Simulation summary

Q: What does r2SCAN+rVV10 give for Fr2NaLiSe2 [P-4m2] (-3% uniaxial strain along [100])?
A: The calculated smallest direct gap is 2.342 eV.

Q: What does HSE06+D3(BJ) give for monoclinic TaI3Br [#12] (remark: without LO-TO splitting)?
A: The highest zone-center phonon is 249 cm⁻¹.

Q: What does LDA give for tetragonal WFe2Ni [#123] (ε_biax = -1.6% in the (001) plane)?
A: The magnetic moment is 0.0 μB per atom.

Task: estimate the PBEsol+U result for cubic Cu6PbWSe8 [#216].
Answer: volume 23 Å³ per atom

Q: What does CHGNet 0.3.0 (machine-learned potential) give for TiNi4Cu [F-43m] (at 10 GPa)?
A: The volume is 11 Å³ per atom.

Measurements on unstrained NiPt (disordered, Fm-3m) find a saturation moment per atom of 0.25 μB (disordered, vibrating sample magnetometer).
Task: estimate the WC result for NiPt [Amm2] (+0.5% uniaxial strain along [001]).
Answer: magnetic moment 0.5 μB per atom

Q: What does HSE06 give for rhombohedral Na2HgMnCl6 [#146] (↑↓↑↓ spin stacking of (0001) planes)?
A: The magnetic moment is 0.0 μB per atom.

Task: estimate the r2SCAN result for Ce2N2Cl5 [Cmmm] (at 3 GPa).
Answer: volume 25 Å³ per atom

Task: estimate the HSE06 result for Nb3Cr [C2/m].
Answer: formation energy 0.3 eV per atom

Q: What does HSE06+BSE give for Ga2SiO5 [Pnma]?
A: The refractive index at 589 nm with excitons is 1.810.

Q: What does HSE06 give for orthorhombic CrGeO3 [#51] (↑↓↑↓ spin stacking of (100) planes)?
A: The calculated band gap is 1.1 eV.

Task: estimate the PBEsol result for tetragonal LaMnTiSi2 [#119] (cell parameters taken from LaMnTiGe2).
Answer: density of states within about 0.2 eV of the Fermi level 0.622 states/eV per atom, spin polarisation near the Fermi level -45.63 %, largest spin moment on one atom 2.272 μB, magnetocrystalline anisotropy (positive for an easy axis) 0.025 meV/atom, magnetocrystalline anisotropy per volume (positive for an easy axis) 0.211 MJ/m³ and orbital moment of the most magnetic element 0.023 μB